Simulation summary

When the reaction Ge-O + CH3OH → Ge-OCH3 + H-O of one molecule with one Ge-O bond in GeO₂ in the amorphous state (unreacted molecule beside one Ge–O bond (1.75 Å, chosen for a low saddle-point energy), Ge under attack 4-fold coordinated by O, leaving O 2-fold by Ge at 113° to the bond) is calculated with r²SCAN+rVV10 (remark: a learned potential made the glass), the internuclear distance r between the attacked germanium and the leaving oxygen is 1.78 Å, the distance between the attacked Ge and the O of the molecule is 2.08 Å, the distance between the O of the molecule and the transferred H is 0.97 Å and the r(leaving O···transferred H) is 2.19 Å.